* freestanding (001)-oriented film of TiO$_{2}$ in the α-PbO$_{2}$ structure (Pbcn, 2 cation layers thick), pristine surface, indexed using lattice parameters 4.5, 5.5 and 4.9 Å: HSE06 on r2SCAN+rVV10 geometries (remark: not checked against measurements; the film left that phase as it relaxed, and what it became depends on the search; these methods wrongly put other TiO2 phases below rutile) energy relative to the bulk rutile (P42/mnm) phase 606.3 meV per cation